First-principles data

Q: What does HSE06 give for BaAu2Si in R3m, #160?
A: The volume is 25.4 Å3/atom.